DFT results

formula  symmetry  system  theory  remark  formation energy per atom [eV atom⁻¹]
Ni3Pt3Co  Imm2  -  PBEsol  -  0.0
Mg2ZnS2Te  P3m1  -  HSE06  doubtful: it includes the strain energy of another functional's geometry  -1.0
HgCd2BeMg2S6  Pm  -  LDA  doubtful: it includes the strain energy of another functional's geometry  -0.9
Zr5Zn  P4/mmm  -  LDA  doubtful: it includes the strain energy of another functional's geometry  -0.1
CdBe4Te5  P3m1  -  PBEsol  -  -0.3
Hg2BeTe3  Cmc21  -  LDA  -  -0.2
Pd2CoTi3Ge3  Amm2  -  TPSS  doubtful: it includes the strain energy of another functional's geometry  -0.7
HfMoTa2Si4  Pmmm  -  HSE06  -  -0.2
TiSnTaSe6  P3m1  -  SCAN+rVV10  doubtful: it includes the strain energy of another functional's geometry  -0.8
C2H8CdI2N4O2  P21/c  -  PBEsol  doubtful: it includes the strain energy of another functional's geometry  -0.6
SnThS3  P21/m  -  PBEsol  -  -1.4
Zn7CuO8  P4/mmm  -  r2SCAN+rVV10  -  -1.5
Ga4B3N6P  R3m  -  PET-OMat-S (machine-learned potential)  -  -0.4
C3Cl3N3  C2/c  -  rVV10  -  -0.1
Sc2LiAgTe4  Ima2  -  HSE06  -  -1.2
Ni2MgSi2  Cmcm  -  MACE-MPA-0 (machine-learned potential)  -  -0.4
Sr2Cu2GaGe3  Amm2  -  HSE06  doubtful: it includes the strain energy of another functional's geometry  -0.4
Sn6Fe2Mn4Er  Cmm2  -  PBE  -  -0.1
PdNSe2F6  Cmmm  -  SOGGA  doubtful: it includes the strain energy of another functional's geometry  -0.8
Si2Se3  P-31m  -  rev-vdW-DF2  -  -0.2
In6NPAs4  Pm  -  PBEsol  -  -0.1
TiZr8  P6/mmm  -  HSE06  doubtful: it includes the strain energy of another functional's geometry  0.0
Ag2SrSiTe4  I222  -  HSE06  -  -0.6
Nb4B2PtSe  P-6m2  -  MACE-MPA-0 (machine-learned potential)  -  -0.6
GaAl2Zn3Au3Ti3  P-1  ordered, space group P-1, 44% unlike pairs  PBEsol  -  -0.4
Zn3SrBa3F14  P31m  -  PBEsol  -  -3.2
Ge2Bi2Se5  Cm  -  PBEsol  -  -0.3
C12H12Cl4N2Ni  P-1  -  PET-OMat-S+D3(BJ) (machine-learned potential)  -  -0.3
TiCoPtAl  I-4m2  -  RPA@r2SCAN  -  -0.8
NiRh5  P4/mmm  -  AM05  doubtful: it includes the strain energy of another functional's geometry  0.0
AuSi4Sb2  C2/m  -  optB88-vdW  doubtful: it includes the strain energy of another functional's geometry  0.3
Al5CuAgPt  P3m1  -  WC  doubtful: it includes the strain energy of another functional's geometry  -0.3